Calculated properties

| formula | space group | functional | remark | ΔEf [eV atom⁻¹] |
|---|---|---|---|---|
| CsRbSn2O3 | R-3m | HSE06 hybrid DFT | - | -1.44 |
| NiPtSn₈ | #21 | HSE06 hybrid DFT | doubtful: it includes the strain energy of another functional's geometry | -0.18 |
| Pt2NiTi3 | R3m | RPA@r2SCAN | - | -0.32 |
| AgHg₂AlSe₂S₂ | #1 | HSE06 hybrid DFT | doubtful: it includes the strain energy of another functional's geometry | -0.54 |
| SrCaNb2O6 | P4/mmm | DFT-LDA | doubtful: it includes the strain energy of another functional's geometry | -3.30 |
| Sc₂PAs | #194 | optB88-vdW | - | -1.49 |
| ZnSnSe | R3m | SevenNet-0 (machine-learned potential) | doubtful: it relaxed to a cell whose proportions differ from the given one's by over 8% | -0.06 |
| NbTaTi₂O₈ | #21 | DFT (PBEsol) | - | -2.91 |